Simulation summary

formula  symmetry  system  method  remark  ionization potential [eV]
In₅GaS₆  -  two-dimensional structure  DFT-r2SCAN  doubtful  6.65
zinc-blende MgSe  F-43m  (110) surface, 10.5 Å film  HSE06@PBE  -  6.77
Cu₂GaInO₄  #164  (11-20) slab, 6.3 Å film  DFT-PBEsol  -  4.91
ordered GaTe₀.₅Se₀.₅  #160  two-dimensional structure, 1 layer  rVV10  doubtful  5.28
KO₃Br  #160  (11-20) slab, 14.8 Å film  DFT-PBEsol  -  6.47
ordered Ga₀.₅Al₀.₅N  #31  (100) slab, 7.9 Å film  DFT-PBEsol  -  5.79
CuPt-ordered In₀.₅Ga₀.₅Sb  -  (11-20) slab, 4.5 Å film  DFT-PBE  -  4.69
ordered InSe₀.₅S₀.₅  #8  two-dimensional structure, 1 layer  HSE06@PBE  -  6.65